formula & space group & system & theory & remark & result & experiment \\
\hline
NaGaSi & #194 & - & LDA & without LO-TO splitting & maximum zone-center phonon frequency (no LO-TO splitting) 405 cm^-1 & - \\
CuSc3P2Te2 & #115 & - & MS2 & - & cell volume per atom 26 A^3/atom & - \\
ordered Al2Si0.5Ge1.5O7 & #166 & - & HSE06 & - & computed direct band gap 4.491 eV & - \\
MoFe2AlN & #123 & - & PBEsol & - & magnetic moment per atom 0.7 Bohr magnetons per atom & - \\
Ca4P2O & #139 & - & PET-OMAD-S (machine-learned potential) & - & compression modulus 64 GPa & - \\
Zr2N2Se & #164 & - & r2SCAN & without LO-TO splitting & maximum zone-center phonon frequency (no LO-TO splitting) 573 cm^-1 & - \\
ZrTi2AgN & #123 & - & LDA & - & compression modulus 185 GPa & - \\
SrYCuSe3 & #63 & - & optPBE-vdW & - & effective mass of electrons 0.67 m0 & - \\
Ba2CN2BrI & Cm & - & MACE-MPA-0+D3(BJ) (machine-learned potential) & - & compression modulus 37 GPa & - \\
Sr2LuSbO6 & #12 & - & r2SCAN & - & ρ 6.859 g/cm³; average nearest-neighbor distance 2.112 angstrom; unit cell dimension a 9.984 angstrom; length of lattice vector b 5.789 angstrom; cell length c 5.825 angstrom; lattice angle β of the conventional cell 125.2 deg & Sr2LuSbO6 (cubic, Fm-3m): density 6.9 g/cm³ \\
CaO2 (calcium peroxide) & #15 & -3% biaxial strain parallel to (001) & LDA & - & E(ε) − E(0) 15.04 meV/atom; mean biaxial stress (tension positive) -7.204 GPa & - \\
V4N2AsSb & #187 & - & r2SCAN & - & ρ 7.144 g/cm³; average nearest-neighbor distance 2.196 angstrom; unit cell dimension a 3.132 angstrom; cell length c 11.72 angstrom; average distance from the V site to its 3 nearest neighbors 2.045 angstrom & - \\